Pb4SnS3Se2 (space group Imm2), neutral Sn-on-S antisite (site 3 of 3), 30-atom cell, from the pure elements by r²SCAN → formation enthalpy 3.08 eV
MgHg2Te3 (space group P3m1), neutral Te vacancy (site 1 of 6), 48-atom cell, from the pure elements by r2SCAN+D3(BJ) (remark: doubtful: it includes the strain energy of another functional's geometry) → formation enthalpy 1.44 eV